Computed values

Task: estimate the DFT-LDA result for CdMgSe2 [R-3m, no. 166].
Answer: relative energy vs. the P-6m2 polymorph -38.60 meV atom⁻¹